{"formula": "Al₂SeF₄", "sg": "Cmcm", "xc": "r2SCAN+rVV10", "ΔHf [eV atom⁻¹]": -3.12}
{"formula": "BeMoO₃", "sg": "P2₁/c", "xc": "r²SCAN", "ΔHf [eV atom⁻¹]": -2.39}
{"formula": "RuSiO6", "sg": "P-1", "xc": "r2SCAN+rVV10", "ΔHf [eV atom⁻¹]": -1.52}
{"formula": "BeB2O4", "sg": "R-3", "xc": "r²SCAN", "ΔHf [eV atom⁻¹]": -2.71}
{"formula": "Fr₂Nd₂MgCdPo₆", "sg": "Amm2", "xc": "r2SCANh", "ΔHf [eV atom⁻¹]": -1.25}
{"formula": "Au2GaSi2", "sg": "P21/m", "xc": "r²SCAN", "ΔHf [eV atom⁻¹]": -0.09}
{"formula": "Ca2TiF6", "sg": "P-3m1", "xc": "r2SCAN+U", "ΔHf [eV atom⁻¹]": -3.96}
{"formula": "LaNiB", "sg": "Pbca", "xc": "r²SCAN", "ΔHf [eV atom⁻¹]": -0.42}
{"formula": "ZnTi₅N₆", "sg": "C2/m", "xc": "r²SCAN", "ΔHf [eV atom⁻¹]": -1.61}
{"formula": "Nb3C3Sb", "sg": "Pmmm", "xc": "r²SCAN", "ΔHf [eV atom⁻¹]": -0.03}
{"formula": "Sc₈Ni₅Ga₃", "sg": "Pm3̄m", "xc": "PBEsol", "ΔHf [eV atom⁻¹]": -0.54}
{"formula": "ZrAsF", "sg": "P1", "xc": "r2SCAN+rVV10", "ΔHf [eV atom⁻¹]": -2.32}